Computed values

compound & space group & system & functional & result & expt. \\
\hline
cassiterite (tin dioxide) & - & +1.6% axial strain in the [001] direction & PBEsol & lattice constant a 4.734 Å; lattice constant c 3.257 Å; density 6.856 g/cm³; mean distance to the nearest neighbour 2.054 Å; shortest distance from O to its first shell of neighbours 2.054 Å; longest distance from O to its first shell of neighbours 2.080 Å & unstrained SnO2 (P42/mnm): density = 7 g/cm³ (288 to 298 K); unstrained SnO2 (cassiterite, P42/mnm): a = 4.73, c = 3.18 Å \\
GeSi2O6 & C2 & (010)-plane biaxial strain: +0.5% & PBE & lattice constant a 8.847 Å; lattice constant b 4.993 Å; lattice constant c 5.613 Å; density 3.011 g/cm³; mean distance to the nearest neighbour 1.656 Å; shortest distance from O to its first shell of neighbours 1.638 Å & - \\
AlB2-type yttrium diboride & - & (0001)-plane biaxial strain: +0.8% & PBE & lattice constant a 3.319 Å; lattice constant c 3.838 Å; density 5.014 g/cm³; mean distance to the nearest neighbour 2.181 Å; shortest distance from Y to its first shell of neighbours 2.712 Å; longest distance from Y to its first shell of neighbours 2.712 Å & unstrained YB2 (AlB2 type, P6/mmm): a = 3.298 Å, density = 5.07 g/cm³ (calculated from lattice constants, X-ray density) \\
Ti3Zn & Pmm2 & (001)-plane biaxial strain: +0.75% & PBEsol & lattice constant a 2.800 Å; lattice constant b 4.692 Å; lattice constant c 4.858 Å; density 5.437 g/cm³; mean distance to the nearest neighbour 2.770 Å; shortest distance from Zn to its first shell of neighbours 2.748 Å & - \\
NaAgAl2S4 & C2/m & at 1 GPa & PBEsol & lattice constant a 14.23 Å; lattice constant b 3.491 Å; lattice constant c 6.032 Å; density 3.796 g/cm³; mean distance to the nearest neighbour 2.487 Å; mean distance from the Al site to its 6 nearest neighbours 2.417 Å & - \\
scandium niobate (ScNbO4) & Cmmm & - & r²SCAN & lattice constant a 6.665 Å; lattice constant b 6.855 Å; lattice constant c 3.129 Å; density 4.689 g/cm³; mean distance to the nearest neighbour 1.997 Å; shortest distance from Nb to its first shell of neighbours 1.952 Å & - \\
Pd2Ni2GeSi3 & Pm & (001)-plane biaxial strain: -0.5% & PBEsol & lattice constant a 5.367 Å; lattice constant b 3.388 Å; lattice constant c 5.939 Å; density 7.490 g/cm³; mean distance to the nearest neighbour 2.343 Å; shortest distance from Ge to its first shell of neighbours 2.327 Å & - \\
MgCdZn6O8 & Cm & (001)-plane biaxial strain: +1% & PBEsol & lattice constant a 10.64 Å; lattice constant b 6.620 Å; lattice constant c 7.724 Å; density 5.512 g/cm³; mean distance to the nearest neighbour 1.982 Å; shortest distance from Cd to its first shell of neighbours 2.146 Å & - \\